Calculated properties

With HSE, we obtain for oxygen interstitial in an ruthenium(0001)/amorphous Al2O3/ruthenium(0001) stack (interface 1, 3.6 Å from the electrode's outermost plane, within the amorphous Al2O3, 10.5×10¹³ per cm²) (remark: one site in one model; the defect moves or rebonds away from this site; includes a wider rearrangement of the stack; run without spin; only one void was searched; not checked against measurements) an E_f at the electrode's E_F (O2 molecule reference) of -3.08 eV. With r²SCAN, we obtain for vanadium diffusion by exchange with a vacancy in trinickel silicide in Pm-3m (Ni sublattice, paired with V_Ni, rich limits at the elemental references or the onset of spontaneous vacancy formation, other compounds not considered) (remark: this method missed its lab check; an upper bound; diffusion in real samples may be far faster) a diffusion activation energy at the equilibrium vacancy concentration under Ni-rich conditions of 2.54 eV and a diffusion activation energy at the equilibrium vacancy concentration under Si-rich conditions of 1.96 eV. With RPBE, we obtain for tantalum segregated at the Rh(111)∥N-terminated wz-AlN(000-1) coincidence interface (1 solute per 0.75 nm², 4:3 surface unit cell match, twist angle 30°, AlN strain -0.1% and -0.1%) (remark: not checked against measurements; an idealized interface, with no sites tried inside the AlN) a minimum segregation energy over all sites, relative to a substitutional site in bulk Rh (negative if bound) of -0.58 eV. Calculations on ZnSe (space group F-43m) doped with Li to 1.4×10²¹ cm⁻³ (6.25% substitution of Zn) (neutral dopants arranged periodically, fixed undoped r2SCAN cell, without spin-orbit interaction) with TASK on r2SCAN geometries (remark: the same calculation in HSE06 missed its lab check) yield a calculated ΔE_g (undoped host, same hole density, jellium background) of 0.046 eV, an optical bandgap increase of the undoped host with as many holes in a homogeneous neutralizing background of 0.470 eV, a conductivity effective mass of the undoped host with an equal hole concentration in jellium of 0.723 mₑ and an unscreened plasma energy of the undoped host at the same hole concentration with a jellium background of 1.62 eV. With r2SCAN-D4//ωB97X-D3(BJ), we obtain for TaH(CH3)2Cl2 + SiH4 → TaH2(CH3)Cl2 + SiH3CH3 (gas-phase ligand exchange) (remark: not checked against measurements) a Δ‡H at 298 K (singlet PES, referenced to separated reactants) of 86.9 kJ mol⁻¹. With r2SCAN ΔSCF on r2SCAN+rVV10 geometries, we obtain for a Si atom (in Cl5Si2; bonded to 3 Cl and Si) of the adsorbed product of the step O-H* + Si2Cl6 → O-Si(SiCl3)Cl2* + HCl (SiCl3 = trichlorosilyl) on Si0.5Ge0.5(100) surface with OH bound to the Si atom and H to the Ge atom of each dimer, on alternating sides of the row (adsorbed at an areal density of 0.82/nm²) (remark: not checked against measurements; one random arrangement of the alloy; the product may have lower forms) a Si 2p3/2 core-level shift (CLS) from the line of Si with bonds to 3 Cl and to Si in gas-phase Si2Cl6 of -1.43 eV, a Si 2p3/2 BE shift due to initial-state effects (ref. Si bound to 3 Cl and Si in Si2Cl6 vapour) of -0.38 eV and a Si 2p3/2 BE shift due to final-state effects (ref. Si bound to 3 Cl and Si in Si2Cl6 vapour) of -1.05 eV. With DD-PBE0 on HSE06 geometries, we obtain for La_{Zr}-Al_{Zr} in monoclinic zirconia in P21/c (charge -1, spin 1/2, about C1 symmetry, nucleus: Al with 6 O at 1.86 to 2.16 Å, part of the defect, 1.88 Å from the atom with the most spin) (remark: this charge is never the stable one; the isotropic part lacks core polarization) an isotropic component of the aluminum-27 hyperfine interaction of -12.0 MHz and an axial part b of the aluminum-27 hyperfine interaction (A∥ = A_iso + 2b) of 0.85 MHz. Calculations on a surface Ru atom (bonded to 9 Ru, and to F of the adsorbate; level with the adsorbate-free surface's top heavy atom; one of 3 alike) beside intact adsorbed TiF4 on adsorbate-free Ru(0001) (adsorbed at an areal density of 0.99/nm²) with r2SCAN+rVV10 yield a min. Ru-Ru bond distance of 2.60 Å, a longest Ru–Ru bond of 2.74 Å and a d(Ru–F_ads) of 2.19 Å. With HSE06-D3(BJ)//r2SCAN+rVV10, we obtain for the reaction Co* + 2 Cl* + 2 HBr(g) → CoBr2(g) + 2 HCl(g) at the added Co atom (originally bonded to 4 Cl) on CoCl2(10-14) with one added CoCl2 unit (1.49 nm² cell) (remark: r2SCAN+rVV10 missed its lab check on which materials etch) an energy of the overall reaction per atom removed of 1.13 eV. With G0W0@ωB97X-D3(BJ)//ωB97X-D3(BJ), we obtain for gaseous CoFCl2 (name: dichlorofluorocobalt) (remark: not checked against measurements) an ionization energy of occupied level 25, counted from the highest, degenerate levels grouped of 35.6 eV and an ionization energy of occupied level 26, counted from the highest, degenerate levels grouped of 36.5 eV. Calculations on the reaction Mn* + 2 Cl* + 2 CNCH3(g) → Mn vacancy + MnCl2(CNCH3)2(g) at a top Mn atom (originally bonded to 5 Cl) on MnCl2(10-14) (1.58 nm² supercell) with RPBE//r2SCAN+rVV10 (remark: not checked against measurements) yield an energy of the overall reaction per atom removed of -0.33 eV. Calculations on H interstitial in amorphous In-Ti-O (In:Ti = 5:1) (number of atoms: 155, sample index: 1, Fermi level: CBM, reference: ½H2) with r²SCAN (remark: a learned potential made the glass; not checked against measurements; includes a lasting rearrangement of the glass) yield a lowest formation energy over all sites for a hydroxyl next to two trapped electrons at charge -1 of -0.30 eV.